Simulation summary

## interstitial hydrogen in low-density amorphous InGaZnO₄ (5.24 g/cm³), charge +1, as a hydroxyl whose O is bonded to Zn at 1.97 Å, Zn at 2.17 Å, In at 2.20 Å, with the next O 2.48 Å from H
DFT (r2SCAN) results
remark: a learned potential made the glass; this method's wavenumbers just missed their lab check
harmonic O-H stretching frequency: 3676 cm⁻¹
d_O-H: 0.970 Å
Bader charge of H: 0.58 e

## H_i in a-Ga-Zn-O (Ga:Zn = 5:1), charge +1, as a hydroxyl whose O is bonded to Ga at 1.87 Å, Ga at 1.94 Å, with the next O 1.62 Å from H
DFT (r2SCAN) results
remark: a learned potential made the glass; this method's wavenumbers just missed their lab check
harmonic O-H stretching frequency: 3085 cm⁻¹
d_O-H: 0.994 Å
Bader charge of H: 0.63 e

## a-Ga₂O₃ with interstitial H, charge -1, as a hydroxyl whose O is bonded to Ga at 1.85 Å, Ga at 2.01 Å, with the next O 1.61 Å from H
DFT (r2SCAN) results
remark: a learned potential made the glass; this method's wavenumbers just missed their lab check
harmonic O-H stretching frequency: 2926 cm⁻¹
d_O-H: 1.003 Å
Bader charge of H: 0.64 e

## H_i in a-In-Sn-O (In:Sn = 9:1), charge +1, as a hydroxyl whose O is bonded to In at 2.17 Å, In at 2.21 Å, In at 2.64 Å, with the next O 2.28 Å from H
DFT (r2SCAN) results
remark: a learned potential made the glass; this method's wavenumbers just missed their lab check
harmonic O-H stretching frequency: 3600 cm⁻¹
d_O-H: 0.974 Å
Bader charge of H: 0.60 e

## H interstitial in amorphous In-Ga-Zn-O (In:Ga:Zn = 3:1:1), charge -1, as a hydroxyl whose O is bonded to Ga at 1.85 Å, In at 2.10 Å, with the next O 1.75 Å from H
DFT (r2SCAN) results
remark: a learned potential made the glass; this method's wavenumbers just missed their lab check
harmonic O-H stretching frequency: 3089 cm⁻¹
d_O-H: 0.997 Å
Bader charge of H: 0.65 e

## H interstitial in amorphous In-Ga-Zn-O (In:Ga:Zn = 1:4:1), charge -1, as a hydroxyl whose O is bonded to Ga at 1.96 Å, Zn at 2.01 Å, Ga at 2.13 Å, with the next O 1.62 Å from H
DFT (r2SCAN) results
remark: a learned potential made the glass; this method's wavenumbers just missed their lab check
harmonic O-H stretching frequency: 3273 cm⁻¹
d_O-H: 0.983 Å
Bader charge of H: 0.61 e

## H interstitial in amorphous In-Ga-Zn-O (In:Ga:Zn = 1:2:1), charge +1, as a hydroxyl whose O is bonded to Ga at 1.87 Å, Zn at 2.10 Å, with the next O 1.76 Å from H
DFT (r2SCAN) results
remark: a learned potential made the glass; this method's wavenumbers just missed their lab check
harmonic O-H stretching frequency: 3334 cm⁻¹
d_O-H: 0.985 Å
Bader charge of H: 0.63 e

## H_i in a-Ga-Zn-O (Ga:Zn = 1:2), charge +1, as a hydroxyl whose O is bonded to Zn at 1.97 Å, Zn at 2.01 Å, Zn at 2.05 Å, with the next O 1.97 Å from H
DFT (r2SCAN) results
remark: a learned potential made the glass; this method's wavenumbers just missed their lab check
harmonic O-H stretching frequency: 3446 cm⁻¹
d_O-H: 0.980 Å
Bader charge of H: 0.60 e

## a-In₂O₃ with interstitial H, charge +1, as a hydroxyl whose O is bonded to In at 2.15 Å, In at 2.25 Å, In at 2.27 Å, with the next O 1.74 Å from H
DFT (r2SCAN) results
remark: a learned potential made the glass; this method's wavenumbers just missed their lab check
harmonic O-H stretching frequency: 3174 cm⁻¹
d_O-H: 0.992 Å
Bader charge of H: 0.60 e

## H_i in a-In-Zn-O (In:Zn = 1:1), charge +1, as a hydroxyl whose O is bonded to Zn at 2.06 Å, Zn at 2.14 Å, In at 2.18 Å, with the next O 1.94 Å from H
DFT (r2SCAN) results
remark: a learned potential made the glass; this method's wavenumbers just missed their lab check
harmonic O-H stretching frequency: 3542 cm⁻¹
d_O-H: 0.972 Å
Bader charge of H: 0.58 e

## H interstitial in amorphous In-Ga-Zn-O (In:Ga:Zn = 1:1:4), charge -1, as a hydroxyl whose O is bonded to Zn at 2.03 Å, Zn at 2.04 Å, Zn at 2.14 Å, with the next O 1.94 Å from H
DFT (r2SCAN) results
remark: a learned potential made the glass; this method's wavenumbers just missed their lab check
harmonic O-H stretching frequency: 3368 cm⁻¹
d_O-H: 0.985 Å
Bader charge of H: 0.61 e

## interstitial H in amorphous In-Ga-Zn oxide (In:Ga:Zn = 2:3:1), charge +1, as a hydroxyl whose O is bonded to Zn at 2.01 Å, In at 2.28 Å, In at 2.30 Å, with the next O 2.36 Å from H
DFT (r2SCAN) results
remark: a learned potential made the glass; this method's wavenumbers just missed their lab check
harmonic O-H stretching frequency: 3689 cm⁻¹
d_O-H: 0.970 Å
Bader charge of H: 0.59 e

## H interstitial in amorphous In-Ga-Zn-O (In:Ga:Zn = 5:1:6), charge -1, as a hydroxyl whose O is bonded to In at 2.24 Å, In at 2.25 Å, In at 2.43 Å, with the next O 2.51 Å from H
DFT (r2SCAN) results
remark: a learned potential made the glass; this method's wavenumbers just missed their lab check
harmonic O-H stretching frequency: 3641 cm⁻¹
d_O-H: 0.969 Å
Bader charge of H: 0.55 e

## H_i in a-In-Ga-O (In:Ga = 1:2), charge -1, as a hydroxyl whose O is bonded to Ga at 1.87 Å, Ga at 1.88 Å, with the next O 1.37 Å from H
DFT (r2SCAN) results
remark: a learned potential made the glass; this method's wavenumbers just missed their lab check
harmonic O-H stretching frequency: 1640 cm⁻¹
d_O-H: 1.089 Å
Bader charge of H: 0.63 e

## H interstitial in amorphous In-Ga-Zn-O (In:Ga:Zn = 3:2:1), charge -1, as a hydroxyl whose O is bonded to In at 2.25 Å, In at 2.29 Å, In at 2.41 Å, with the next O 2.35 Å from H
DFT (r2SCAN) results
remark: a learned potential made the glass; this method's wavenumbers just missed their lab check
harmonic O-H stretching frequency: 3515 cm⁻¹
d_O-H: 0.974 Å
Bader charge of H: 0.53 e

## H interstitial in amorphous In-Ga-Zn-O (In:Ga:Zn = 4:1:1), charge +1, as a hydroxyl whose O is bonded to In at 2.11 Å, In at 2.29 Å, In at 2.38 Å, with the next O 1.73 Å from H
DFT (r2SCAN) results
remark: a learned potential made the glass; this method's wavenumbers just missed their lab check
harmonic O-H stretching frequency: 3405 cm⁻¹
d_O-H: 0.980 Å
Bader charge of H: 0.61 e